According to ωB97M-V//r2SCAN+rVV10, BF$_{3}$ adsorbate on a clean wurtzite ZnO(10-10) slab (adsorbed as the whole molecule, 0.75 per square nanometre) (remark: not checked against measurements) has a ΔE$_{ads}$ (negative means binding) of -1.96 eV.

At the r2SCAN+rVV10//rev-vdW-DF2 level, Mo(PhEt)2 adsorbed on Mo(111) (PhEt: ethylbenzene) (remark: the same calculation in rev-vdW-DF2 missed its lab check; an adsorbate's ring lies on the surface, and has nearly left its metal; some starts fell apart, so it may be short-lived) shows a binding energy to the surface (negative if bound) of -3.02 eV.